Formula & Symmetry & Case & Method & Remark & Result \\
\hline
sulvanite Cu$_3$NbS$_4$ & P-43m & using the r²SCAN-relaxed structure & G0W0 and the Bethe-Salpeter equation, for the lowest exciton, which may be dark or indirect & estimated for the indirect exciton, with the direct one at 2.76 eV & calculated optical band gap 2.33 eV \\
quasi-skutterudite Sr$_3$Ir$_4$Sn$_{13}$ & - & - & DFT (r2SCAN) & - & EFG V$_{zz}$ (Ir) 5.99 ×10²¹ V/m²; η$_Q$(Ir) 0.00 \\
TaNi$_{14}$Ga & P4/mmm & - & r2SCAN + SOC & - & MAE per unit volume 0.47 MJ/m³; magnetocrystalline energy 0.13 meV per magnetic atom; anisotropy field 2.7 T; hardness parameter κ 1.77; upper bound on (BH)_max 38 kJ/m³ \\
MgHg$_4$S$_5$ & I-4m2 & - & HSE06 + SOC & - & intrinsic Seebeck coefficient at 600 K -612 uV/K; intrinsic Seebeck coefficient at 900 K -405 uV/K \\
Ti$_4$VMn$_5$ & P4/mmm & - & DFT (r2SCAN) & - & site-averaged V spin moment (incl. induced contributions) 1.98 μB \\
LaMg$_2$Au$_4$In & R-3m & - & DFT (r2SCAN) & - & EFG V$_{zz}$ (La) 0.05 ×10²¹ V/m²; magnitude of e²qQ/h at the La site 0.251 MHz; highest nuclear quadrupole resonance frequency of lanthanum 0.054 MHz \\
Ba$_8$Bi$_4$H$_2$O & I4/mmm & - & r2SCAN + SOC & The undoped crystal's own electrons and holes change the coefficient by 10 μV/K or more up to 10¹⁸ per cm³ at 600 K and up to 10¹⁹ at 900 K, and the second set's often at heavier doping and lower temperature too. Those values hang on the gap, and on giving electrons and holes the same relaxation time. r2SCAN usually makes a gap too narrow & intrinsic thermopower at room temperature with a scattering rate proportional to the density of states -68 uV/K \\
Ba$_3$CdTa$_2$O$_9$ & P-3m1 & - & DFT (r2SCAN) & - & electron-polaron mass m$_{pol}$ 2.9 m_e \\
SrPtAuBi$_2$ & P2$_1$/m & - & r2SCAN+rVV10 & - & EFG V$_{zz}$ (Pt) -5.98 ×10²¹ V/m²; η$_Q$(Pt) 0.57 \\
Fr$_2$RbVF$_6$ & R-3m & - & r2SCAN + SOC & - & orbital moment μ$_L$ of V for spins parallel to [−0.41 1 0] -0.035 μB \\
WRh$_2$Ir & Amm2 & - & DFT (r2SCAN) & - & EFG V$_{zz}$ (Ir) 5.19 ×10²¹ V/m²; η$_Q$(Ir) 0.96; magnitude of e²qQ/h at the Ir site 102 MHz; highest nuclear quadrupole resonance frequency of iridium 58.5 MHz \\
V$_4$Mn$_5$Ga & P4/mmm & - & r2SCAN + SOC & - & MAE per unit volume -0.15 MJ/m³; magnetocrystalline energy -0.014 meV per magnetic atom \\
Ta$_2$VF$_{12}$ & P-1 & - & r2SCAN + SOC & - & orbital moment μ$_L$ of Ta for spins parallel to [1 −0.45 0.52] -0.007 μB; orbital moment μ$_L$ of V for spins parallel to [1 −0.45 0.52] -0.034 μB; orbital moment μ$_L$ of Ta for spins parallel to [1 −0.88 −0.43] -0.006 μB; orbital moment μ$_L$ of V for spins parallel to [1 −0.88 −0.43] -0.032 μB \\
EuPd$_3$B & Pm-3m & - & DFT (r2SCAN) & - & lowest plasmon energy 12.31 eV \\
CrRh$_4$Al$_3$ & Pmmm & - & r2SCAN + SOC & - & orbital moment μ$_L$ of Cr for spins parallel to the c axis 0.006 μB; m$_{orb}$(Cr) for M ∥ b 0.006 μB \\
NiPt$_3$ & Pmmm & - & DFT (r2SCAN) & - & η$_Q$(Ni) 0.15 \\